Within r2SCAN+rVV10 shifted to the HSE06 gap, rhombohedral FrAcSe₂ (R3̄m) is found to have an ordinary refractive index at 589 nm of 2.31 and a refractive index nc at 589 nm of 2.24.

monoclinic Sm₂MnTiO₆ (P2₁/c) was studied in r2SCAN+U shifted to the HSE06 gap, where its n at 589 nm along the indicatrix axis 21° from the crystallographic c axis equals 2.21, its 589 nm refractive index along an indicatrix axis inclined at 13° to a equals 2.25 and its index of refraction along b at a wavelength of 589 nm equals 2.26.

Within r2SCAN shifted to the HSE06 gap, monoclinic La(SO₄)Cl (P2₁/c) is found to have a 589 nm refractive index along an indicatrix axis inclined at 27° to a of 1.75, a n at 589 nm along the indicatrix axis 51° from the crystallographic c axis of 1.75 and an index of refraction along b at a wavelength of 589 nm of 1.78.

KRhRuCl6 (P312) was studied in r2SCAN+rVV10 shifted to the HSE06 gap, where its ordinary refractive index at 589 nm equals 4.21 and its refractive index nc at 589 nm equals 2.23.

Within r2SCAN shifted to the HSE06 gap, CsLiCd3O4 (Cm) is found to have a n at 589 nm along the indicatrix axis 14° from the crystallographic c axis of 2.16, an index of refraction along b at a wavelength of 589 nm of 2.19 and a 589 nm refractive index along an indicatrix axis inclined at 29° to a of 2.23.

trigonal KMnCrCl₆ (P3̄1c) was studied in r2SCAN+U+rVV10 shifted to the HSE06 gap, where its ordinary refractive index at 589 nm equals 1.81 and its refractive index nc at 589 nm equals 1.78.

Within r2SCAN shifted to the HSE06 gap, monoclinic Pb₂As₂O₅ (P2₁/c) is found to have a 589 nm refractive index along an indicatrix axis inclined at 9° to a of 2.16, an index of refraction along b at a wavelength of 589 nm of 2.18 and a refractive index at 589 nm nearly normal to the ab plane of 2.23.

When CaHAsO4 (weilite, P-1) is measured, the refractive index is 1.688 (at 589 nm). monoclinic CaHAsO₄ (P2/c) was studied in r2SCAN shifted to the HSE06 gap, where its n at 589 nm along the indicatrix axis 36° from the crystallographic c axis equals 1.69, its index of refraction along b at a wavelength of 589 nm equals 1.73 and its 589 nm refractive index along an indicatrix axis inclined at 36° to a equals 1.76.

Within r2SCAN+rVV10 shifted to the HSE06 gap, triclinic C₁₂H₂₂Er₂O₂₃ (P1) is found to have a n at 589 nm along the indicatrix axis 22° from the crystallographic c axis of 1.58, a n(589 nm) at 35° from the b axis of 1.62 and a 589 nm refractive index along an indicatrix axis inclined at 43° to a of 1.63.

Within r2SCAN shifted to the HSE06 gap, BiMgAtO6 (P312) is found to have an ordinary refractive index at 589 nm of 2.50 and a refractive index nc at 589 nm of 2.25.

Within r2SCAN shifted to the HSE06 gap, orthorhombic La₂PuTaN₅ (Cmc2₁) is found to have a refractive index na at 589 nm of 3.52, an index of refraction along b at a wavelength of 589 nm of 3.14 and a refractive index nc at 589 nm of 3.01.

Within r2SCAN+rVV10 shifted to the HSE06 gap, monoclinic CuCdBr₄ (P2₁/c) is found to have an index of refraction along b at a wavelength of 589 nm of 2.46, a refractive index at 589 nm nearly normal to the ab plane of 2.52 and a 589 nm refractive index along an indicatrix axis inclined at 4° to a of 2.64.

monoclinic C₁₀H₁₁ClO₃ (Cc) was studied in r2SCAN+rVV10 shifted to the HSE06 gap, where its 589 nm refractive index along an indicatrix axis inclined at 46° to a equals 1.62, its index of refraction along b at a wavelength of 589 nm equals 1.82 and its n at 589 nm along the indicatrix axis 30° from the crystallographic c axis equals 1.85.

orthorhombic TlZnAlF₆ (Imma) was studied in r2SCAN shifted to the HSE06 gap, where its refractive index na at 589 nm equals 1.57, its index of refraction along b at a wavelength of 589 nm equals 1.56 and its refractive index nc at 589 nm equals 1.57.

Within r2SCAN shifted to the HSE06 gap+SOC, hexagonal FrAs₄O₆At (P6/mmm) is found to have an ordinary refractive index at 589 nm of 2.32 and a refractive index nc at 589 nm of 2.11.

Within r2SCAN+rVV10 shifted to the HSE06 gap, monoclinic C₉H₈AgN₅O₃S₂ (P2₁) is found to have a 589 nm refractive index along an indicatrix axis inclined at 16° to a of 1.74, an index of refraction along b at a wavelength of 589 nm of 1.97 and a n at 589 nm along the indicatrix axis 32° from the crystallographic c axis of 2.06.

Within r2SCAN shifted to the HSE06 gap, orthorhombic SrHfO₃ (Imma) is found to have a refractive index na at 589 nm of 1.98, an index of refraction along b at a wavelength of 589 nm of 1.98 and a refractive index nc at 589 nm of 2.00.

Na4PtIn3O8 (C2/m) was studied in r2SCAN shifted to the HSE06 gap, where its n at 589 nm along the indicatrix axis 23° from the crystallographic c axis equals 1.97, its index of refraction along b at a wavelength of 589 nm equals 2.12 and its 589 nm refractive index along an indicatrix axis inclined at 11° to a equals 2.31.

monoclinic C₇H₅I₂O₂Re (C2/m) was studied in r2SCAN+rVV10 shifted to the HSE06 gap, where its index of refraction along b at a wavelength of 589 nm equals 2.03, its refractive index at 589 nm nearly parallel to a* equals 2.07 and its n at 589 nm along the indicatrix axis 9° from the crystallographic c axis equals 2.23.

monoclinic K₂AcPuS₄ (P2/m) was studied in r2SCAN+rVV10 shifted to the HSE06 gap, where its refractive index at 589 nm nearly normal to the ab plane equals 2.03, its 589 nm refractive index along an indicatrix axis inclined at 3° to a equals 2.19 and its index of refraction along b at a wavelength of 589 nm equals 2.23.

Within r2SCAN+rVV10 shifted to the HSE06 gap, monoclinic K₃H₂Br₃ (C2/m) is found to have a n at 589 nm along the indicatrix axis 22° from the crystallographic c axis of 1.57, an index of refraction along b at a wavelength of 589 nm of 1.57 and a 589 nm refractive index along an indicatrix axis inclined at 34° to a of 1.59.

orthorhombic FrH₂AsO₄ (Fdd2) was studied in r2SCAN shifted to the HSE06 gap, where its refractive index na at 589 nm equals 1.60, its index of refraction along b at a wavelength of 589 nm equals 1.64 and its refractive index nc at 589 nm equals 1.59.

Within r2SCAN shifted to the HSE06 gap, monoclinic CeMg₄N₄ (C2/m) is found to have a n at 589 nm along the indicatrix axis 25° from the crystallographic c axis of 2.64, a 589 nm refractive index along an indicatrix axis inclined at 58° to a of 2.73 and an index of refraction along b at a wavelength of 589 nm of 2.78.

Within r2SCAN+rVV10 shifted to the HSE06 gap, Cs3AlSb2 (Ibam) is found to have a refractive index na at 589 nm of 3.05, an index of refraction along b at a wavelength of 589 nm of 2.88 and a refractive index nc at 589 nm of 3.28.